DFT results

Compound & Symmetry & System & Theory & Result & experimental value \\
\hline
niobium sulfide (Nb₇S₈) & P3m1 & - & derived from the RPA on formation and cohesion (on r²SCAN's orbitals) & negative of the RPA specific enthalpy of formation 1.833 kJ/g & - \\
rosiaite-type calcium metaantimonate & - & - & G0W0 from r²SCAN (with r²SCAN's spin-orbit coupling added) & theoretical Eg^dir (G0W0+SOC) 5.93 eV; smallest vertical gap minus band gap by single-shot GW including spin-orbit effects 0.33 eV & - \\
intermetallic La₃Ni₂In₃ & C2/m & - & r2SCAN & formation enthalpy -0.55 eV/atom & - \\
BaPt2As2 & P-1 & no spin & r2SCAN & V/N 21.8 Å³/atom & - \\
intermetallic ScMg₂Al & F4̄3m & - & r2SCAN & formation enthalpy -0.14 eV/atom & - \\
strontium copper phosphide (Sr₂Cu₆P₅) & I4/mmm & (105) slab & PBEsol & surface energy per unit area 0.78 J m-2 & - \\
titanium niobium indium nitride (Ti₃NbIn₂N₂) & P3m1 & (101̄2) slab & r2SCAN & surface energy per unit area 1.70 J m-2 & - \\
Cs3TlF6 & I4/mmm & - & r2SCAN & magnetization M 0.00 μB/atom & - \\
Sr4As2O & I4/mmm & - & diffusion Monte Carlo on cohesion (with LDA's fixed nodes, against r²SCAN) & DMC correction to the cohesive energy -0.09 eV/atom & - \\
erbium indium oxide (ErInO₃) & P6₃cm & - & a photovoltaic cell's simulation (drift-diffusion, with HSE06's gap and AMSET on r²SCAN's bands) & power conversion efficiency under 450 nm laser illumination 0.00 % & - \\
intermetallic ZrTiW₄ & F4̄3m & - & r2SCAN & theoretical density 13.55 g/cm³; E_hull (compound itself excluded from the hull) 65 meV/atom; cohesion energy 7.08 eV/atom; electronic density of states at the Fermi level N(EF) 0.38 per eV per atom & - \\
barium calcium magnesium arsenide (BaCaMgAs₂) & Cmc2₁ & - & r²SCAN+rVV10 & formation enthalpy -1.32 eV/atom & - \\
intermetallic Y₅Co₅Ga & Cmcm & - & r2SCAN & site magnetic moment (max.) 1.45 μ_B; spontaneous magnetization 0.00 T; absolute spin polarisation at the Fermi level 0.00 %; magnetic energy difference ΔE = E_other − EFM (lowest-energy other order) -7 meV per magnetic atom & - \\
YCoGa & Pnma & - & r2SCAN & magnetization M 0.00 μB/atom & - \\
titanium vanadium oxide (TiV₃O₉) & C2/m & - & r²SCAN+U & formation enthalpy -2.54 eV/atom & - \\
(111)-oriented B₂FeRh₃Ru₂Sc₂ surface & Pbam & - & r2SCAN & surface energy per unit area 2.57 J m-2 & - \\
(101)-oriented CuPS₃ surface & P4₂/mnm & - & r²SCAN+rVV10 & surface energy per unit area 0.29 J m-2 & - \\
B2 iron rhodium & Pm3̄m & - & r²SCAN+DMFT at 600 K with a fixed double counting, paramagnetic & paramagnetic DMFT band gap 0.0 eV; largest DMFT instantaneous on-site magnetic moment (z component) 2.96 μ_B; largest long-time local moment (z component, paramagnetic DMFT) 2.79 μ_B & - \\
barium niobium oxide (BaNb₄O₆) & P4/mmm & - & linear response in r²SCAN & r2SCAN electron-phonon coupling strength 0.26 & - \\
sodium lithium antimonide (NaLi₂Sb) & Fm3̄m & - & HSE06 & theoretical VBM–CBM gap 1.23 eV & - \\
NaO₉P₃Sr & P1̄ & - & HSE06 & theoretical VBM–CBM gap 7.55 eV & - \\
ZnNi4O5 & C2/m & - & r2SCAN & G-modulus 94 GPa; E 246 GPa & - \\
CuPt-ordered AlAs₂Ga & - & - & the RPA on the bulk modulus (on r²SCAN's orbitals) & B_RPA 73.7 GPa & - \\
O'3-sodium manganese dioxide & - & - & r²SCAN+U+rVV10 & theoretical density 4.29 g/cm³; E_hull (compound itself excluded from the hull) -59 meV/atom & NaMnO2 (β, Pmmn): density 4.2 g/cm³ \\